At the HSE06 on r2SCAN geometries level, an In atom (neighbours O at 2.12, 2.12, 2.27, 2.40 and 2.46 Å; H at 1.75 Å; nearest metal In at 3.23 Å; 1.75 Å from the defect) at an O vacancy holding one H (charge -1; as H on metal; the missing O was bonded to 2 In and 1 Ga; nearest metals Ga at 1.5 Å, In at 1.8 Å, In at 2.3 Å, Zn at 3.1 Å and Zn at 3.2 Å) in a-InGaZnO₄ (cooling rate 3 K/ps) (remark: such values missed their lab check, which had only other elements; a learned potential made the glass; it may ionize in a larger cell; metals trap two of the electrons, and in HSE06 such forms are almost never as stable as charge +1) shows a ¹¹⁵In C_Q of -248 MHz and a η (EFG) of 0.09.